Computed values

SCAN gives tetragonal Ba2H5Ir (I4mm) (cell parameters taken from Sr2IrH5) a calculated energy gap of 0.56 eV.
r2SCAN+rVV10 predicts that SnPt2S4Se2 (P3m1) (+3% uniaxial strain along [1-100]) has a calculated energy gap of 0.45 eV.
rVV10 gives triclinic As2OSSe (P1) a calculated energy gap of 0.56 eV.
HSE06 gives cubic AgMg4Pt3Sb4 (P-43m) a calculated energy gap of 0.00 eV.